Calculations on an iron-on-nickel substitution (Fe_{Ni}) in CoNi2Ga6 in P-3m1 (on 1 of 8 sublattice sites) with PBEsol yield a density of states N(E) averaged over approximately EF ± 0.4 eV of 0.525 states/eV per atom, a degree of spin polarisation around EF of -2.50 % and a highest spin moment of any atom of 1.170 μ_B.
With BEEF-vdW, we obtain for a cobalt-on-manganese substitution (Co_{Mn}) (14-fold site) in TiMn3Ir2Al2 in P-4m2 (on 1 of 12 sublattice sites) (remark: doubtful) a density of states N(E) averaged over approximately EF ± 0.4 eV of 0.527 states/eV per atom, a degree of spin polarisation around EF of 75.48 %, a M_tot per cell of 6.109 μ_B and a highest spin moment of any atom of 2.784 μ_B.
With PBEsol, we obtain for ScTi2Al4 in I4/mmm a density of states N(E) averaged over approximately EF ± 0.4 eV of 0.902 states/eV per atom.
Calculations on a neutral strontium vacancy (V_{Sr}) (site 2 of 2) in Sr8BiSb5 in I-4 (28-atom supercell) with r2SCAN yield a density of states N(E) averaged over approximately EF ± 0.4 eV of 0.784 states/eV per atom.
Calculations on Gd6BiO12 in R-3 with PBEsol yield a density of states N(E) averaged over approximately EF ± 0.4 eV of 0.282 states/eV per atom, a degree of spin polarisation around EF of 94.78 % and a highest spin moment of any atom of 6.801 μ_B.
Calculations on In2AlP3 in P3m1 with r²SCAN0 yield a computed largest energy gap near the Fermi level of 2.925 eV and a computed HOMO-LUMO energy gap ΔEHL of 2.925 eV.
With r2SCAN, we obtain for the (10-10) surface of IrPd2Te6 in P-31m (12.3 Å film) a mean nearest-neighbour distance of 2.623 angstrom, a distance between the top and bottom atomic planes of the slab of 9.649 angstrom and a smallest interatomic separation of 2.601 angstrom.
With PBEsol+D3, we obtain for the (100) surface of Cd2Hg3Te5 in Imm2 (4.6 Å film) (remark: doubtful: it includes the strain energy of another functional's geometry) a surface energy per unit area of 0.38 J/m2.
Calculations on a neutral oxygen self-interstitial (O_{i}) in MgZnIn4O8 in R3m (28-atom host supercell, chemical potentials taken from the elemental phases) with LDA (remark: doubtful: it includes the strain energy of another functional's geometry) yield an E_form of 1.21 eV.
Calculations on Ga3As2Sb in Cmc21 with PBEsol (remark: doubtful: the gap is so narrow that the bands may be crossed or inverted) yield a computed direct gap Eg,dir of 0.050 eV.
Calculations on the (110) surface of YSc2Pd3 in P4/mmm (9.4 Å film) with HSE06 (remark: doubtful: it includes the strain energy of another functional's geometry) yield a surface energy per unit area of 1.13 J/m2.
With WC, we obtain for Al substituting for Zn (next to 3 S and 1 Te) in Zn3S2Te in R3m (1 in 12) (remark: doubtful: it includes the strain energy of another functional's geometry) a substitution energy E_sub of 0.83 eV.
Calculations on a neutral carbon vacancy (V_{C}) in Y2CI2 in P-3m1 (45-atom supercell) with LDA (remark: doubtful) yield a M_tot per cell of 0.002 μ_B.
Calculations on a gallium-on-hafnium substitution (Ga_{Hf}) (4-fold site) in Hf3Si2 in P4/mbm (on 1 of 18 sublattice sites) with PBEsol yield a density of states N(E) averaged over approximately EF ± 0.4 eV of 0.571 states/eV per atom.
Experiment gives undoped Pb3O4 (P42/mbc) a band gap of 2.1 eV (diffuse reflectance spectroscopy). With HSE06, we obtain for a bismuth-on-lead substitution (Bi_{Pb}) (6-fold site) in tetragonal Pb3O4 (on 1 of 12 sublattice sites) (remark: doubtful) a computed largest energy gap near the Fermi level of 0.658 eV.
With r²SCAN-L, we obtain for V3Co in Pm-3n (remark: doubtful: the average over energy may be far from the value at the Fermi level itself, and can even change the other way) a density of states N(E) averaged over approximately EF ± 0.4 eV of 1.024 states/eV per atom.
With r2SCAN, we obtain for Co substituting for Pt (next to 1 Mn and 11 Pt) in MnPt8 in I4/mmm (1 in 24) a density of states N(E) averaged over approximately EF ± 0.4 eV of 0.953 states/eV per atom, a degree of spin polarisation around EF of 13.57 % and a highest spin moment of any atom of 4.102 μ_B.
Calculations on Cl substituting for Se (site 6 of 6) in TaW3Se6Te2 in P3m1 (1 in 18) with r²SCAN+rVV10+SOC (remark: doubtful) yield a density of states N(E) averaged over approximately EF ± 0.4 eV of 0.350 states/eV per atom.
With WC, we obtain for Hf2AgPdCu2 in I4/mmm an enthalpy of formation of -0.32 eV/atom.
With HISS, we obtain for the Hf2RuSi2 (010) surface in C2/m (film thickness 6.0 Å) a density of states N(E) averaged over approximately EF ± 0.2 eV of 0.482 states/eV per atom.
With r2SCAN, we obtain for a (010) film of Au2Ag6Sb (about 13 Å thick (on the ordered crystal's own axes)) a density of states N(E) averaged over approximately EF ± 0.2 eV of 0.321 states/eV per atom.
Calculations on La2AgCu in Pmn21 with HISS+SOC yield a computed energy band gap of 0.00 eV.
With HSE03, we obtain for the (110) surface of Ta2CN in Cmc21 (4.1 Å film) a density of states N(E) averaged over approximately EF ± 0.2 eV of 0.551 states/eV per atom.
With PBEsol, we obtain for a niobium-on-rhenium substitution (Nb_{Re}) in Ba2CoReO6 in Fm-3m (on 1 of 4 sublattice sites) (remark: not the ground state) a M_tot per cell of 10 μ_B and a highest spin moment of any atom of 2.471 μ_B.